Calculated properties

Crystal & Symmetry & Theory & Result \\
\hline
Ag2 Cu1 F7 Fe1 & C2/c & r2SCAN+U & nearest neighbours (Cu–F) 1.90 Å; nearest neighbours (Fe–F) 1.91 Å; nearest neighbours (Ag–F) 2.32 Å \\
Ag1 Cl6 K2 Y1 & P2_1/c & r2SCAN+rVV10 & nearest neighbours (Y–Cl) 2.63 Å; nearest neighbours (Ag–Cl) 2.69 Å; nearest neighbours (K–Cl) 3.10 Å \\
SrYCuSe3 & P21/m & r2SCAN+rVV10 & nearest neighbours (Cu–Se) 2.48 Å; nearest neighbours (Y–Se) 2.80 Å; nearest neighbours (Sr–Se) 3.12 Å \\
As1 La5 Pt2 & I4/mcm & DFT (r2SCAN) & nearest neighbours (La–Pt) 3.02 Å; nearest neighbours (La–As) 3.31 Å \\
Sr2Pt2Sn & C2/c & DFT (r2SCAN) & nearest neighbours (Pt–Pt) 2.72 Å; nearest neighbours (Pt–Sn) 2.73 Å; nearest neighbours (Sr–Pt) 3.18 Å \\
Heusler Ni2HfAl & Fm-3m & DFT (r2SCAN) & nearest neighbours (Ni–Al) 2.62 Å; nearest neighbours (Ni–Hf) 2.62 Å \\
Ra3 S4 Sr1 & Cmmm & r2SCAN+rVV10 & nearest neighbours (Sr–S) 3.12 Å; nearest neighbours (Ra–S) 3.23 Å \\
Ir1 Mn1 O4 & Pnc2 & r2SCAN+U & nearest neighbours (Mn–O) 1.92 Å; nearest neighbours (Ir–O) 1.97 Å \\
TaNiIrPt & I-4m2 & DFT (r2SCAN) & nearest neighbours (Ni–Ir) 2.71 Å; nearest neighbours (Ta–Ir) 2.71 Å; nearest neighbours (Ta–Pt) 2.71 Å \\
Pt1 Rh2 Sn2 & Cmc2_1 & DFT (r2SCAN) & nearest neighbours (Rh–Sn) 2.63 Å; nearest neighbours (Pt–Sn) 2.68 Å \\
Ca3 Cu1 Si3 & C2/m & DFT (r2SCAN) & nearest neighbours (Si–Si) 2.42 Å; nearest neighbours (Cu–Si) 2.51 Å; nearest neighbours (Ca–Si) 3.00 Å \\
Pu1 S6 Sc2 Tl3 & C2/m & DFT (r2SCAN) & nearest neighbours (Sc–S) 2.61 Å; nearest neighbours (Pu–S) 2.78 Å; nearest neighbours (Tl–S) 3.14 Å \\